Calculated properties

| crystal | space group | system | functional | theoretical band gap [eV] |
|---|---|---|---|---|
| ordered TaMo$_{0.5}$W$_{0.5}$SiC$_3$ | Cm | (001) biaxial strain, ε = +1.2% | HISS | 0.00 |
| cadmium hafnium nitride CdHfN$_2$ | I4$_1$/amd | - | TM | 0.67 |